First-principles data

## LaC<sub>2</sub> on top of Si(111)
DFT (r2SCAN) results
interfacial energy σ: 0.07 J/m^2

## SiGe (Ge content 12.5%)/SiSn (Sn content 9.375%) heterojunction on a (110) Ge substrate
HSE06 + spin-orbit coupling results
conduction band offset ΔE<sub>c</sub> (positive if lower in the first layer): 0.016 eV
valence band offset ΔE<sub>v</sub> (positive if lower in the second layer): -0.049 eV
calculated band gap E<sub>g</sub> of the first layer: 0.824 eV
calculated band gap E<sub>g</sub> of the second layer: 0.791 eV

## Nb on F-terminated diamond(111)
DFT (r2SCAN) results
interfacial energy σ: -3.41 J/m^2

## Fm-3m ZrC(100) on P-3m1 TiS2(0001)
r²SCAN+rVV10 results
shortest distance across the interface: 2.74 Å
interface dipole Δ: -1.83 eV

## fergusonite GdNbO<sub>4</sub>(110) deposited on α-BiTaO<sub>4</sub>(100)
r²SCAN+rVV10 with HSE06 band edges results
remark: 4f levels left out
valence band offset ΔE<sub>v</sub> (positive if lower in the substrate): 0.15 eV
conduction band offset ΔE<sub>c</sub> (positive if lower in the substrate): 1.12 eV

## MgSTe (Te content 56.25%)/GaSb heterojunction on a (110) GaSb substrate
HSE06 + spin-orbit coupling results
valence band offset ΔE<sub>v</sub> (positive if lower in the second layer): -1.770 eV
calculated band gap E<sub>g</sub> of the first layer: 2.817 eV
calculated band gap E<sub>g</sub> of the second layer: 0.593 eV

## C49-TiSi2 on H-terminated diamond(111)
r²SCAN with HSE06 band edges results
remark: this method failed its lab check
Schottky barrier Φ<sub>n</sub>: 4.81 eV
Schottky barrier Φ<sub>p</sub>: 0.48 eV

## NbAl<sub>3</sub> on top of Ga<sub>2</sub>AsP(110)
DFT (r2SCAN) results
interfacial energy σ: 1.44 J/m^2